First-principles data

crystal	space group	case	functional	result
Cu6ZnO8	No. 139	point defect Se_O, site fraction 1/16	hybrid DFT (HSE06)	DOS within ~0.4 eV of E_F 0.308 states/eV per atom
CaAg	No. 221	-	DFT-PBEsol	DOS within ~0.4 eV of E_F 0.667 states/eV per atom
CaAuAl4Ge2	No. 166	point defect In_Al (next to 1 Au and 3 Ge), site fraction 1/16	DFT (r2SCAN)	DOS within ~0.4 eV of E_F 0.183 states/eV per atom
Mg3Y3CuZnAl	No. 174	neutral point defect Al_Mg, 27-atom supercell	DFT-PBEsol	DOS within ~0.4 eV of E_F 0.682 states/eV per atom
Ca3Mg4Ge4	No. 12	neutral point defect v_Mg, 33-atom supercell	HSEsol	DOS within ~0.4 eV of E_F 0.175 states/eV per atom
YZnSn	P63/mmc	La substituting for Y (next to 6 Zn), 1 in 12	r2SCAN+D3(BJ)-ATM+SOC	DOS within ~0.4 eV of E_F 0.176 states/eV per atom
Sc7RuN8	P4/mmm	far pair	DFT (LDA)	DOS within ~0.4 eV of E_F 0.268 states/eV per atom
La5Ag	No. 123	point defect Cd_Ag, site fraction 1/4	DFT (r2SCAN)	DOS within ~0.4 eV of E_F 1.376 states/eV per atom
CoAl6Si2	No. 157	point defect Ge_Si, site fraction 1/12	DFT (r2SCAN)	DOS within ~0.4 eV of E_F 0.240 states/eV per atom
Ni2Cu7	No. 189	neutral point defect Cu_Ni, 27-atom supercell	hybrid DFT (HSE06)	DOS within ~0.4 eV of E_F 0.302 states/eV per atom
Y3Au2Al3	No. 189	point defect Pt_Au, dopant: Pt, 25%	r2SCAN-L	DOS within ~0.4 eV of E_F 0.645 states/eV per atom
WTiMo2Se8	Imm2	neutral Se vacancy (site 4 of 4), 24-atom cell	GFN1-xTB (tight binding)	DOS within ~0.4 eV of E_F 0.464 states/eV per atom
MoRu6Co3	No. 156	point defect Au_Ru (site 4 of 6), dopant: Au, 4.17%	rVV10	DOS within ~0.4 eV of E_F 1.086 states/eV per atom; spin polarization near the Fermi level -7.42 %; total spin moment m_s of the cell 13.68 Bohr magnetons; largest atomic spin magnetic moment 1.359 Bohr magnetons
Hf4S3Se3Te2	No. 1	-	HSEsol	DOS within ~0.4 eV of E_F 0.113 states/eV per atom
MgFeIr2	No. 225	-	MS-PBEl	DOS within ~0.4 eV of E_F 0.525 states/eV per atom; spin polarization near the Fermi level 60.05 %; largest atomic spin magnetic moment 3.289 Bohr magnetons
La2AgCu4Ge3	No. 115	neutral point defect Ge_Cu (site 2 of 3), 30-atom supercell	HSEsol	DOS within ~0.4 eV of E_F 0.340 states/eV per atom
Sn4Ge3	No. 1	neutral point defect v_Ge (site 6 of 6), 28-atom supercell	DFT (r2SCAN)	DOS within ~0.4 eV of E_F 0.267 states/eV per atom
WN	No. 221	neutral point defect H_i, 48-atom supercell	r2SCAN+rVV10+SOC	DOS within ~0.4 eV of E_F 0.274 states/eV per atom
Sc4IrCu2Al	No. 166	point defect Pd_Cu, site fraction 1/8	hybrid DFT (HSE06)	DOS within ~0.4 eV of E_F 0.469 states/eV per atom
L12 YPd3	-	neutral point defect v_Pd, 32-atom supercell	hybrid DFT (HSE06)	DOS within ~0.4 eV of E_F 0.267 states/eV per atom
Ta7Ru6B8	No. 175	point defect Ga_B (6-fold site), site fraction 1/16	DFT (LDA)	DOS within ~0.4 eV of E_F 0.426 states/eV per atom
CoRh2S4	No. 227	point defect As_S, dopant: As, 6.25%	optPBE-vdW	DOS within ~0.4 eV of E_F 0.560 states/eV per atom
AuAg12Sn3	No. 38	neutral point defect Sn_Ag (site 1 of 7), 32-atom supercell	DFT (r2SCAN)	DOS within ~0.4 eV of E_F 0.263 states/eV per atom
Ti2CrAg	No. 123	-	DFT-PBEsol	DOS within ~0.4 eV of E_F 0.933 states/eV per atom; G_Hill 36.09 GPa; E_Hill 99.79 GPa; elastic stiffness c11 238.1 GPa; elastic stiffness c12 93.81 GPa; elastic stiffness c13 119.0 GPa
MgPt4Zn2Ge	No. 123	point defect Ni_Zn (next to 4 Ge and 8 Pt), dopant: Ni, 12.5%	DFT (r2SCAN)	DOS within ~0.4 eV of E_F 0.263 states/eV per atom
Hf6Zr2Mn	No. 189	point defect Ta_Zr, site fraction 1/6	hybrid DFT (HSE06)	DOS within ~0.4 eV of E_F 0.876 states/eV per atom
YSi2	P6/mmm	Sb substituting for Y, 1 in 8	r2SCAN+D3(BJ)-ATM	DOS within ~0.4 eV of E_F 0.504 states/eV per atom
HfAuZn4	No. 191	neutral point defect v_Au, 36-atom supercell	r2SCAN+SOC	DOS within ~0.4 eV of E_F 0.348 states/eV per atom
ZrTi3Pd12	No. 123	neutral point defect v_Ti (site 1 of 2), 32-atom supercell	v2-sregTM	DOS within ~0.4 eV of E_F 0.434 states/eV per atom
HfZrSi2	No. 38	point defect Ga_Si (next to 4 Hf, 2 Si and 3 Zr), site fraction 1/12	DFT-PBEsol	DOS within ~0.4 eV of E_F 0.294 states/eV per atom
CaPdAlSi2	No. 119	point defect As_Si, site fraction 1/18	DFT-PBEsol	DOS within ~0.4 eV of E_F 0.224 states/eV per atom
Sc4ZrZn	No. 123	-	r2SCAN+SOC	DOS within ~0.4 eV of E_F 1.191 states/eV per atom